Simulation summary

HSE06 run on monoclinic hafnium(IV) oxide (space group P2_1/c), Te_O defect, charge +1, spin 1/2, on the O site with 3 Hf at a mean 2.08 Å, about C1 symmetry, nucleus: Te with 2 O at 2.43 to 2.63 Å and 4 Hf at 2.58 to 2.93 Å, part of the defect and with the most spin (remark: this charge is never the stable one; the isotropic part lacks core polarization; in a test radical the isotropic part was over 25% off the all-electron value) finished: isotropic ¹²⁵Te hyperfine coupling a = -80.5 MHz, axial ¹²⁵Te hyperfine coupling b (A∥ = a + 2b) = -743 MHz